Computed values

[r2SCAN+rVV10] clean rutile GeO₂(110) surface, etch step *GeF + HF(g) → *GeF-F + H (on 1 O) (HF splitting its H-F bond; once the site has reacted with 1 HF), simulation box with 1.07 nm² in-plane area (remark: not checked against measurements; other bonds change too; sensitive to the slab's thickness): relative energy of the product (separated reactants = 0) = 0.12 eV
[B2GP-PLYP-D3(BJ)//ωB97X-D3(BJ)] gas-phase dissociative ionization e⁻ + Hf(allyl)(NMe2)3 → Hf(NMe2)3 + allyl⁺ + 2 e⁻ (remark: not checked against measurements): thermochemical onset at 0 K = 11.03 eV
[r2SCAN] NiSi₂ (nickel disilicide) (Fm-3m, #225), substitutional Hf on the Si site (Hf(Si)): QTAIM atomic charge q(Hf) = 1.59 e, local magnetic moment on Hf = 0 μB, relaxation volume ΔV_rel = 10.9 Å3, shortest hafnium-nickel distance = 2.47 Å, shortest hafnium-silicon distance = 2.74 Å
[RPBE on r2SCAN geometries] TiN(100) after 2.8 per nm² N-to-2 O replacements on the bare surface, recoil ejection of O from the surface, O knocked outward at 0° to the surface normal, no atom higher, 1 O-Ti bond to the substrate, 0.71 nm² supercell at 0 K (remark: not checked against measurements): energy required to fully detach neutral O without re-optimisation of any atomic positions = 7.35 eV